DFT results

CaF2-type cobalt disilicide(111) slab, 12.4 Å slab by DFT-PBE => γ_surf 1.44 J/m²
ordered InBr0.25Cl0.75, sheet by HSE06@PBE => E_vac − E_VBM 5.46 eV